Calculated properties

Mg7 Rh2 Sn2 (Immm, #71) was studied in r²SCAN, where its mean Bader charge (Mg) equals 1.45 e, its mean Bader charge (Rh) equals -3.52 e and its mean Bader charge (Sn) equals -1.57 e.

B2SeS2 (I41md) was studied in r²SCAN, where its mean Bader charge (B) equals 1.33 e, its mean Bader charge (Se) equals -0.54 e and its mean Bader charge (S) equals -1.06 e.

Within r²SCAN, Cu4 Ge2 Mg3 (P-62m, #189) is found to have a mean Bader charge (Mg) of 1.60 e, a mean Bader charge (Cu) of -0.46 e and a mean Bader charge (Ge) of -1.49 e.

Within r²SCAN+rVV10, C12H14Cl4N2Pt (P-1, #2) is found to have a mean Bader charge (N) of -1.37 e, a mean Bader charge (H) of 0.16 e, a mean Bader charge (Pt) of 0.59 e, a mean Bader charge (C) of 0.17 e and a mean Bader charge (Cl) of -0.55 e.

Ga1 Hf1 (I41/amd, #141) was studied in r²SCAN, where its mean Bader charge (Hf) equals 1.36 e and its mean Bader charge (Ga) equals -1.36 e.

Ba5 In2 P6 (Pbam, #55) was studied in r²SCAN+rVV10, where its mean Bader charge (Ba) equals 1.33 e, its mean Bader charge (In) equals 0.68 e and its mean Bader charge (P) equals -1.34 e.

Within r²SCAN, Al1 Ni1 Rh1 Sc1 (F-43m, #216) is found to have a mean Bader charge (Sc) of 1.55 e, a mean Bader charge (Ni) of -0.98 e, a mean Bader charge (Rh) of -2.03 e and a mean Bader charge (Al) of 1.46 e.

As1 P1 Zn3 (P21/m, #11) was studied in r²SCAN, where its mean Bader charge (Zn) equals 0.63 e, its mean Bader charge (As) equals -0.95 e and its mean Bader charge (P) equals -0.95 e.